[r²SCAN+rVV10] Rb₃SrCd₂Cl₉ (P-3m1): average Rb Bader charge = 0.90 e, average Sr Bader charge = 1.60 e, average Cd Bader charge = 1.24 e, average Cl Bader charge = -0.75 e
[r²SCAN] Pt₃CrO₈ (P6₃mc): average Pt Bader charge = 1.66 e, average Cr Bader charge = 1.98 e, average O Bader charge = -0.87 e